MoIr₈ [#139], (100) surface plane, 4.1 Å film by SG4 → electronic DOS in a window of about ±0.2 eV centered on the Fermi energy 1.147 states/eV per atom
MgTiO₃ [#2], (010) surface plane, 9.7 Å film by HSE06 → ionization energy 8.36 eV
Mg₂AgInSe₄ [#121] by r2SCANh → theoretical largest energy gap near the Fermi level 2.334 eV, theoretical energy of the lowest unoccupied state relative to the highest occupied state 2.334 eV
Ti₆ZnAs₂ [#157] by HSE12 → electronic DOS in a window of about ±0.4 eV centered on the Fermi energy 0.469 states/eV per atom
Ba₃SnN [#221], substitutional Ga impurity at the Sn site, 1 in 8 by HSE06 → electronic DOS in a window of about ±0.4 eV centered on the Fermi energy 1.006 states/eV per atom
Pb₂CdO₂Cl₂ [#12], freestanding sheet, 2 layers by rev-vdW-DF2 → theoretical band gap Eg 2.61 eV
Cu₈Si [#139], (101) surface plane, 13.1 Å film by HSE06 (remark: doubtful: it includes the strain energy of another functional's geometry) → surface energy σ 1.48 J/m²
Th3ZrN4I4 [I4mm] by SevenNet-l3i5+D3(BJ) (machine-learned potential) → Hill-averaged shear modulus GH 19.24 GPa, VRH-averaged elastic modulus E 48.82 GPa, highest Gamma-point phonon wavenumber of the calculated cell 675.7 1/cm, Poisson's ratio (Voigt–Reuss–Hill average) 0.269
Rh3Pt13 [Amm2], neutral Pt vacancy (site 2 of 7), 32-atom cell by r²SCAN → mean radial displacement of the defect's first coordination shell (positive outward) -0.067 Å, maximum host-atom displacement Δr_max 0.091 Å
Ta₄InC₂P [#187], neutral vacancy on the Ta sublattice (site 2 of 2), 32-atom cell by PBEsol → electronic DOS in a window of about ±0.4 eV centered on the Fermi energy 0.341 states/eV per atom
CsIF6 [R-3] by HSE06 → volume 20.9 Å³ per atom
Sc₃RuPt₂ [#123], neutral vacancy on the Pt sublattice, 24-atom cell by r²SCAN → mean radial displacement of the defect's first coordination shell (positive outward) -0.018 Å, maximum host-atom displacement Δr_max 0.092 Å
MoPt₅Cu₄ [#123], (110) surface plane, 7.8 Å film by PBEsol → work function Φ 5.20 eV
V₃Mo₂Rh [#123], (110) surface plane, 8.6 Å film by SG4 → theoretical band gap Eg 0.00 eV
CaZnGa3 [I-4m2], (100) surface, 4.2 Å film by HSE06 (remark: doubtful: it includes the strain energy of another functional's geometry) → surface energy σ 0.89 J/m²
CsPbBr₃ [#167], substitutional Ga impurity at the Pb site, 1 in 6 by LDA (remark: doubtful: the moment doesn't fit the electron count, so bands are partly filled on this k-mesh) → net μ_spin per cell 0.532 Bohr magnetons, maximum spin magnetic moment on a single atom 0.150 Bohr magnetons